DFT results

- O interstitial in amorphous Ga-Zn-O (Ga:Zn = 1:1), mean over sites: r²SCAN (remark: a learned potential made the glass; not checked against measurements; a lower hop is often missed) lowest single-hop barrier (charge -2, the spare oxide ion moves on) 0.81 eV